First-principles data

Within HSE, V_O-Mg_Ti in rutile TiO2 (charge +1, spin 1/2, about C1 symmetry, nucleus: Ti with 5 O at 1.75 to 1.99 Å, 1.99 Å from the atom with the most spin) (remark: this charge is never the stable one) is found to have a ⁴⁷Ti isotropic hyperfine coupling constant of 4.99 MHz, a ⁴⁷Ti anisotropic hyperfine coupling b (A∥ = a + 2b) of -0.19 MHz, a C_Q(⁴⁷Ti) of 54.9 MHz, an EFG asymmetry (V_xx − V_yy)/V_zz of 0.03, a N↑ − N↓ in the atom's Voronoi cell of -0.031 electrons and a N_s↑ − N_s↓ in the atom's PAW sphere of -0.002 electrons.